formula  space group  case  functional  remark  result
Sc2Ti2O7  C2/m  biaxial ε∥ = +1.5%, (010) plane  DFT (PBEsol)  -  elastic strain energy 3.699 meV/atom; mean biaxial stress (tension positive) 3.199 GPa
ordered Zr0.25Ti0.75O2  P2/m  biaxially strained by -3% in the (010) plane, cell otherwise fixed  r2SCAN meta-GGA  -  elastic strain energy 32.84 meV/atom; mean biaxial stress (tension positive) -17.13 GPa
ordered Cd0.5Mg0.5SnO3  R3  biaxially strained by +2.4% in the (11-20) plane, cell otherwise fixed  r²SCAN+D3(BJ)  doubtful: it includes the strain energy of another functional's geometry  elastic strain energy 37.02 meV/atom
NaH  Fm-3m  +2% biaxial strain in the (001) plane, other dimensions held  DFT (PBE)  -  elastic strain energy 1.813 meV/atom; mean biaxial stress (tension positive) 1.021 GPa
stannite Cu2HgSiTe4  -  +1.5% strain applied along the [110] axis  DFT (PBE)  -  elastic strain energy 0.954 meV/atom
wurtzite InAs  P63mc  -1.5% biaxial strain in the (0001) plane  PET-OMAD-S (machine-learned potential)  -  elastic strain energy 4.478 meV/atom; mean biaxial stress (tension positive) -1.716 GPa
rock-salt scandium mononitride  -  biaxial ε∥ = -0.75%, (001) plane  DFT (PBEsol)  -  elastic strain energy 2.099 meV/atom; mean biaxial stress (tension positive) -3.834 GPa
Ta2O5  C2/m  -1.5% biaxial strain in the (001) plane  optB88-vdW  -  elastic strain energy 7.966 meV/atom; mean biaxial stress (tension positive) -6.422 GPa
NaSr3BiO6  R-3c  +2.4% axial strain along [1-100] at fixed cross-section  MACE-MPA-0 (machine-learned potential)  -  elastic strain energy 2.982 meV/atom; uniaxial stress (tension positive) 2.385 GPa
barium zinc oxide  P3121  biaxial ε∥ = +0.75%, (0001) plane  CHGNet 0.3.0 (machine-learned potential)  -  elastic strain energy 0.614 meV/atom; mean biaxial stress (tension positive) 0.757 GPa
tungstic oxide  Cmcm  +3.6% axial strain along [001] at fixed cross-section  r2SCAN meta-GGA  -  elastic strain energy 23.68 meV/atom; uniaxial stress (tension positive) 15.34 GPa
BaSrZr2O6  Fm-3m  +2.25% shear strain between [110] and [001]  DFT (PBEsol)  -  elastic strain energy 1.877 meV/atom; shear stress component 1.860 GPa